First-principles data

crystal, symmetry, system, method, remark, result
Zr2Ag2Tl3Sn, Fmmm, -, DFT-PBEsol, -, θD^el 232.5 K
CsInHgSe2, Cmme, -, r2SCAN+SOC, doubtful: the gap is so narrow that the bands may be crossed or inverted, calculated E_gap 0.06 eV
Al4GaP5, I-4, -, PBEsol+D3, -, volume 20.4 Å³/atom
Sc5Sb4S, I4/m, -, PET-OMat-S (machine-learned potential), -, volume 24.0 Å³/atom
AuFeFBr3, P1, -, rev-vdW-DF2, -, heat of formation -0.75 eV per atom
C6H8Cl6Cu2N4, P-1, biaxially strained by -1.6% in the (001) plane, rVV10, not the ground state; doubtful: the gap is so narrow that the bands may be inverted, reciprocal of the direction-averaged inverse hole effective mass 1.485 m₀
C10H14O4Pt, P-1, 1.5 GPa, DD-RSH-CAM, -, calculated minimum vertical band gap 5.275 eV
LiHfPd2, Fm-3m, -, DFT (LDA), -, calculated E_gap 0.00 eV